Simulation summary

gaseous RhF4⁻, triplet, anion of: rhodium tetrafluoride; ωB97X-D3(BJ); vibrational zero-point energy 0.203 eV; smallest harmonic wavenumber 126 cm-1; highest harmonic vibrational frequency 609 cm-1
cubic yttria in Ia3̄, hydrogen interstitial (Hᵢ), charge -1, C3 symmetry, local vibrational mode: the highest of 2, 2-fold degenerate; HSE06 at r2SCAN's lattice; harmonic wavenumber 1134 cm-1
MnP-type NiSi(010) / C11b WSi2(110) junction, listed from the bottom up, matched at 5:8 surface cells, strained by up to 2.2%, each crystal's close-packed rows turned from the last one's by 2°; GGA-PBEsol (remark: the same calculation in r2SCAN missed its lab check; an idealized interface); W_adh for NiSi (bottom)/WSi₂ (top) 3.50 J/m2
charge-compensated Sr-doped tetragonal Hf₀.₅Zr₀.₅O₂ (P42/nmc) with Sr on 6.25% of cation sites and vacancies on 3.12% of O sites, clamped to the polar phase's (001) plane at -2% biaxial strain, in its own lowest orientation, one quasi-random Hf15Zr15Sr2O62 cell; r2SCAN+rVV10 (remark: the tetragonal cell is distorted, and is tetragonal only on average); average effective coordination number of Sr 6.9; average bond length of Sr 2.468 angstrom; average effective coordination number of Hf 6.6; average bond length of Hf 2.120 angstrom; average effective coordination number of Zr 6.7; average bond length of Zr 2.144 angstrom